DFT results

- gas-phase reaction N(CH3)3 → N(CH3)2 + CH3: a collision-limit estimate on ωB97M-V//PBE0-D3(BJ) with Lindemann falloff (remark: not checked against measurements) log10 of an upper bound on the rate constant in s⁻¹ (300 °C, in 100 Pa of N2) -10.1
- reaction cyclo[CH(Si)CHCHCHCH]* → (Cp)* + Si* on Si-terminated hexagonal MoSi2(10-11): harmonic transition-state theory on RPBE//rev-vdW-DF2 log10 of the forward rate constant in s⁻¹ (200 °C) 3.3, log10 of the forward rate constant in s⁻¹ (300 °C) 5.2, log10 of the forward rate constant in s⁻¹ (400 °C) 6.6, log10 of the backward rate constant in s⁻¹ (300 °C, per site at unit coverages) 8.3
- H-terminated Si(001)-(2×1) with nonrebonded SB steps, reaction Si3H8(g) + H* → Si2H5* + SiH4(g) (exchange with a surface group; the molecule's Si atom gives one of its own H atoms to the leaving group, and takes the surface's) at a surface Si atom at a step's edge, A = 4.73 nm² per surface cell: transition-state theory on rev-vdW-DF2//r2SCAN+rVV10 (remark: not checked against measurements) log10 of the rate constant of crossing the barrier in s⁻¹ (from the adsorbed state, 800 °C) 5.1, log10 of the rate constant of crossing the barrier in s⁻¹ (from the adsorbed state, 1000 °C) 6.2
- amorphous LaAlO3, reaction La-O + NH3 → La-NH2 + H-O of one molecule with one La-O bond, at one 2.79 Å bond picked for a low transition state, with the attacked La bonded to 6 O, and the leaving O to 4 La at angles of 87°, 127° and 130° to the bond: r2SCAN+rVV10 (remark: not checked against measurements; a learned potential made the glass; other bonds change too; the search is unsure in glasses with a metal) energy of the molecule beside the bond before it reacts (relative to the free gas and the empty glass) -0.92 eV
- InGaZnO4 (amorphous), O atom (bonded to 1 In, 1 Ga and 1 Zn; 3.94 Å from the defect) at interstitial H (charge +1; as a hydroxyl; nearest metals Ga at 2.4 Å, Ga at 2.5 Å, In at 2.5 Å, In at 2.6 Å and Zn at 3.3 Å): HSE06 on r2SCAN geometries (remark: such values missed their lab check; a learned potential made the glass) quadrupole coupling C_Q of ¹⁷O 3.57 MHz
- MgO (space group Fm-3m), C on O's site, in its lowest form at each charge: DD-r2SCAN (remark: not checked against measurements) relaxation volume (charge 0) 6.8 Å³
- initially bare Mo(100), after adsorbing 15.2 Cl per nm², reaction Cl(g) → Cl(surface), 0.79 nm² cell: rev-vdW-DF2//r2SCAN+rVV10 (remark: r2SCAN+rVV10 missed its lab check; a rebuilt layer, which a real surface needn't reach; r2SCAN+rVV10's magnetism here may be an artefact) mean reaction energy (from zero up to this coverage) -3.57 eV
- TS3 for Si–O bond cleavage in Si(OH)F2-OSiH3 (SiO2 cluster model) by aqueous HF2⁻, 6 further explicit waters, etchant at 1 mol/L, associative path; at this point: H transfer: B3LYP-D4/C-PCM Si-O distance (bond to the leaving group) 1.859 Å, magnitude of the imaginary frequency 471 cm-1
- cadmium sulphide (space group F-43m), slip by 1/2[1-10] on (111), shuffle set: r2SCAN (remark: not checked against measurements) unstable stacking fault energy (relaxed only along the normal) 545 mJ/m², fraction of the slip at the energy's maximum (relaxed only along the normal) 0.5, greatest restoring stress (relaxed only along the normal) 4.45 GPa
- monoclinic (P21/c) Hf0.5Zr0.5O2, clamped to the polar phase's (001) plane at 0% biaxial strain, in its own lowest orientation, one quasi-random Hf16Zr16O64 cell: r2SCAN+rVV10 (remark: not checked against measurements) energy relative to the polar Pca21 film -34.3 meV per formula unit
- gaseous RuF2⁺, quartet, cation of: ruthenium difluoride: ωB97M-V//ωB97X-D3(BJ) electronic energy of the sextet relative to the quartet 0.47 eV
- amorphous Si3N4 with 4.3 NH2 and 4.3 NH per nm², reaction BuNH2 → C4H11N* (in which the surface's N-Si bond parts; BuNH2 = butylamine), 1.16 nm² cell, gas at 10 Pa: transition-state theory on rev-vdW-DF2//r2SCAN+rVV10 (remark: this method missed its lab check on sticking probabilities; its edge-sharing tetrahedra may be unusually reactive; one patch of a glass that a learned potential made; the slab has a lower form) Arrhenius activation energy of the reaction from the adsorbed state (250 °C) 0.96 eV, log10 of the rate constant of the reaction from the adsorbed state in s⁻¹ (250 °C) 4.0, log10 of the forward rate per site in s⁻¹, ignoring the reverse reaction (250 °C) -3.5